{"formula": "Ni3N(10-11) deposited on Se(10-10)", "xc": "r²SCAN+rVV10", "minimum interfacial distance [Å]": 2.24, "interface dipole Δ [eV]": -0.69}
{"formula": "Zn_Ga at the Pt(311)/GaN(10-10) interface", "case": "2.02×10¹⁴ per cm²", "xc": "HSE06", "remark": "this method puts another site lower; an idealized interface; the same calculation in r2SCAN failed its lab check on Si and Ge", "ΔSBH for electrons (doped − undoped) [eV]": 0.30}
{"formula": "β-Al0.25Ga1.75O3/β-In0.25Ga1.75O3 heterojunction on a (−201) β-Al0.25Ga1.75O3 substrate", "xc": "a dielectric-dependent hybrid + spin-orbit coupling", "remark": "this method failed a lab check: barrier for holes", "band offset VBM(β-Al0.25Ga1.75O3) − VBM(β-In0.25Ga1.75O3) [eV]": -0.160}
{"formula": "MnPt(001) deposited on Sb2Se3(100)", "xc": "r²SCAN+rVV10", "remark": "this method failed a lab check: work of separation", "separation work [J/m2]": 1.63}
{"formula": "crystalline Mo3Cd on amorphous Al2O3 with 4.5 O/nm² between them", "xc": "r2SCAN", "remark": "a learned potential made the glass; this method failed its lab check", "Φ_m,eff [eV]": 4.559}
{"formula": "Nb(110)/WSi2(001) interface", "xc": "r²SCAN+rVV10", "metal–substrate distance [Å]": 1.94}
{"formula": "PtCoO2 on a ZnO(0001) substrate", "xc": "r²SCAN with HSE06 band edges", "remark": "this method failed its lab check", "Schottky barrier to the conduction band [eV]": 1.31, "Schottky barrier to the valence band [eV]": 1.19}
{"formula": "hexagonal YSi2(10-10) deposited on NaHoS2(10-14)", "xc": "r²SCAN+rVV10", "minimum interfacial distance [Å]": 2.76, "interface dipole Δ [eV]": 0.94}
{"formula": "OZn", "sg": "P6_3mc", "xc": "r2SCAN", "remark": "a coarse k-mesh leaves it low", "electronic permittivity ε_el": 4.3, "experiment": "OZn (wurtzite, P63mc): electronic permittivity = 3.7 (298 K)"}
{"formula": "KLaS2(10-14) deposited on CdSnAs2(110)", "xc": "r²SCAN+rVV10", "separation work [J/m2]": 0.51, "minimum interfacial distance [Å]": 2.58, "interface dipole Δ [eV]": -1.50}
{"formula": "Mo(110)/Li-ended LiAlO2(101) interface", "xc": "r²SCAN+rVV10 with HSE06 band edges", "Schottky barrier to the conduction band [eV]": 1.59}
{"formula": "crystalline TiZrN2 electrode on HfSiO4, with 7 interfacial O atoms per nm²", "xc": "r2SCAN", "remark": "a learned potential made the glass", "metal work function after separation from the dielectric [eV]": 4.563}
{"formula": "Al in place of Si at the interface of MoSi2(001) on Si(110)", "case": "1.59×10¹⁴ per cm²", "xc": "r2SCAN", "remark": "the contact is strongly strained; an idealized interface; this method failed its lab check", "relative energy when substituting for Si in the bulk-like region of Si (main interface site = 0) [eV]": 1.47, "substitutional impurity energy in the fifth atomic plane of silicon, referenced to the principal interfacial site [eV]": 1.36, "substitutional impurity energy in the second atomic plane of silicon, referenced to the principal interface site [eV]": 0.95, "relative energy when substituting for Si in the first Si atomic layer (main interface site = 0) [eV]": 0.19, "energy with respect to the main interfacial site when replacing silicon in the first atomic layer of MoSi2 [eV]": 0.00, "energy to move the dopant from the main interface site to the Si site in the third atomic layer of MoSi2 [eV]": 0.50}
{"formula": "CuGaTe2(110)/LaYO3(100) interface", "xc": "r²SCAN+rVV10 with HSE06 band edges", "band offset VBM(CuGaTe2) − VBM(LaYO3) [eV]": 2.70, "band offset CBM(CuGaTe2) − CBM(LaYO3) [eV]": -2.46}
{"formula": "Mo5Si3(100) deposited on KNdTe2(10-14)", "xc": "r²SCAN+rVV10", "remark": "this method failed a lab check: work of separation", "separation work [J/m2]": 1.54}
{"formula": "Au(111)/PdCoO2(01−12) interface", "xc": "r²SCAN+rVV10", "ideal work of separation (W_sep) [J/m2]": 1.44, "W_ad (capped at 2γ_metal) [J/m2]": 1.44, "contact angle [°]": 80, "metal–substrate distance [Å]": 2.10}